Ga₂LaMg [Pnma, no. 62] was studied in r2SCAN, where its bare Drude plasma energy equals 3.35 eV, its smallest eigenvalue of the unscreened plasma frequency tensor equals 2.46 eV, its lowest plasmon energy ħω_pl equals 12.39 eV, its percentage of solar radiation absorbed by an opaque slab equals 47 %, its visible light transmission (VLT) through a 10 nm film equals 23 % and its hyperbolic bandwidth equals 0.00 eV.
Ca3InN [Pm-3m] was studied in r2SCAN, where its principal EFG component Vzz at the Ca site equals -8.15 ×10²¹ V/m², its (Vxx − Vyy)/Vzz at the Ca site equals 0.00, its absolute value of eQV_zz/h at the calcium nucleus equals 8.04 MHz, its highest nuclear quadrupole resonance frequency of calcium equals 1.72 MHz, its principal EFG component Vzz at the In site equals 0.00 ×10²¹ V/m² and its principal EFG component Vzz at the N site equals 0.00 ×10²¹ V/m².